DFT results

1. aluminium phosphate (010) (No. 62): r2SCAN meta-GGA E_vac − E_VBM 8.71 eV
2. Tl2Ti4O9 (No. 12): HSE06 hybrid DFT calculated Eg (direct) 4.06 eV